Computed values

Formula, Symmetry, Method, Result
LaGaN, R-3m, r²SCAN, nearest-neighbour Ga–N distance 2.06 Å; nearest-neighbour La–N distance 2.43 Å
monoclinic Sr8MgZn2, "C2/m, no. 12", r²SCAN, nearest-neighbour Sr–Zn distance 3.34 Å; nearest-neighbour Sr–Mg distance 3.69 Å
tetragonal MnFe3N4, "I-42m, no. 121", r²SCAN, nearest-neighbour Fe–N distance 1.89 Å; nearest-neighbour Mn–N distance 1.92 Å
AgCuHgSnTe4, I-4, r2SCAN+rVV10, nearest-neighbour Cu–Te distance 2.55 Å; nearest-neighbour Ag–Te distance 2.76 Å; nearest-neighbour Sn–Te distance 2.80 Å; nearest-neighbour Hg–Te distance 2.84 Å
Sc6Ga2C, Fm-3m, r²SCAN, nearest-neighbour Sc–C distance 2.19 Å; nearest-neighbour Sc–Ga distance 3.14 Å
tetragonal Au2TlP, "I-42d, no. 122", r2SCAN+rVV10, nearest-neighbour Au–P distance 2.34 Å; nearest-neighbour Au–Tl distance 2.99 Å
monoclinic SrAg2Te2, "C2/c, no. 15", r2SCAN+rVV10, nearest-neighbour Ag–Te distance 2.75 Å; nearest-neighbour Sr–Te distance 3.27 Å
monoclinic BaSr3Mg, "C2/m, no. 12", r²SCAN, nearest-neighbour Sr–Mg distance 3.61 Å; Ba–Ba nearest-neighbor distance 4.28 Å
monoclinic Ni3Bi2Te2, "C2/m, no. 12", r2SCAN+rVV10, nearest-neighbour Ni–Te distance 2.45 Å; nearest-neighbour Ni–Bi distance 2.54 Å
ZrGeSeS3, Cmc21, r2SCAN+rVV10, S–S nearest-neighbor distance 2.08 Å; nearest-neighbour Ge–S distance 2.35 Å; nearest-neighbour Ge–Se distance 2.45 Å; nearest-neighbour Zr–S distance 2.61 Å
triclinic Sc5Hf2Zr5, "P-1, no. 2", r²SCAN, nearest-neighbour Hf–Zr distance 3.13 Å; Zr–Zr nearest-neighbor distance 3.15 Å; Sc–Sc nearest-neighbor distance 3.17 Å; nearest-neighbour Sc–Zr distance 3.17 Å
monoclinic C19H13BrO2, "P21, no. 4", r2SCAN+rVV10, nearest-neighbour C–H distance 1.08 Å; nearest-neighbour C–O distance 1.21 Å; C–C nearest-neighbor distance 1.37 Å; nearest-neighbour C–Br distance 1.96 Å
triclinic C12H11N3O3, "P-1, no. 2", r2SCAN+rVV10, nearest-neighbour H–N distance 1.03 Å; nearest-neighbour C–H distance 1.08 Å; nearest-neighbour C–N distance 1.16 Å; nearest-neighbour C–O distance 1.22 Å; N–N nearest-neighbor distance 1.30 Å; C–C nearest-neighbor distance 1.38 Å
trigonal Tl2AgAlCl6, "P-3m1, no. 164", r2SCAN+rVV10, nearest-neighbour Al–Cl distance 2.34 Å; nearest-neighbour Ag–Cl distance 2.71 Å; nearest-neighbour Tl–Cl distance 3.25 Å
monoclinic Nd7S6Cl9, "P2/c, no. 13", r2SCAN+rVV10, nearest-neighbour Nd–S distance 2.74 Å; nearest-neighbour Nd–Cl distance 2.75 Å
tetragonal Ti8CoAu3, "P4/mmm, no. 123", r²SCAN, nearest-neighbour Ti–Co distance 2.60 Å; Ti–Ti nearest-neighbor distance 2.81 Å; nearest-neighbour Ti–Au distance 2.84 Å
hexagonal CaPtZn, "P63/mmc, no. 194", r²SCAN, nearest-neighbour Pt–Zn distance 2.50 Å; nearest-neighbour Ca–Pt distance 3.15 Å
orthorhombic Y6Pd2Ag, "Immm, no. 71", r²SCAN, Pd–Pd nearest-neighbor distance 2.72 Å; nearest-neighbour Y–Pd distance 2.76 Å; nearest-neighbour Y–Ag distance 3.07 Å
tetragonal FePd5P, "P4/mmm, no. 123", r²SCAN, nearest-neighbour Pd–P distance 2.41 Å; nearest-neighbour Fe–Pd distance 2.75 Å
tetragonal BaCrSe2, "P4/nmm, no. 129", r2SCAN+rVV10, nearest-neighbour Cr–Se distance 2.51 Å; nearest-neighbour Ba–Se distance 3.20 Å
Sc2Rh5ZnSi2, P4/mbm, r²SCAN, nearest-neighbour Rh–Si distance 2.35 Å; nearest-neighbour Rh–Zn distance 2.66 Å; nearest-neighbour Sc–Si distance 2.66 Å
trigonal TlMgUCl6, "P-31c, no. 163", r2SCAN+U, nearest-neighbour Mg–Cl distance 2.52 Å; nearest-neighbour U–Cl distance 2.78 Å; nearest-neighbour Tl–Cl distance 3.22 Å
orthorhombic La3Pt2Al9, "Immm, no. 71", r²SCAN, nearest-neighbour Pt–Al distance 2.53 Å; Al–Al nearest-neighbor distance 2.70 Å; nearest-neighbour La–Al distance 3.22 Å
CoNi4Pt3, C2/m, r²SCAN, nearest-neighbour Co–Ni distance 2.51 Å; nearest-neighbour Ni–Pt distance 2.56 Å